Simulation summary

1. AlN(0001), with three F for every four top Al atoms, intact adsorbed H2S, coverage 1.00 per nm²: r2SCAN on r2SCAN+rVV10 geometries (remark: the slab has an unscreened polarization field; a bond of the surface opens) adsorbate-induced vacuum level shift relative to the adsorbate-free surface 0.44 eV
2. hydroxylated hexagonal La2O3(0001), with 10.0 OH per nm², intact adsorbed aniline, coverage 0.83 per nm²: r2SCAN on r2SCAN+rVV10 geometries (remark: one of several forms of this termination; the surface is metastable, as it has a lower form; a bond of the surface opens) adsorbate-induced vacuum level shift relative to the adsorbate-free surface 0.08 eV
3. bare (101) surface of anatase TiO2, intact adsorbed H2O, coverage 0.86 per nm²: r2SCAN on r2SCAN+rVV10 geometries adsorbate-induced vacuum level shift relative to the adsorbate-free surface -0.23 eV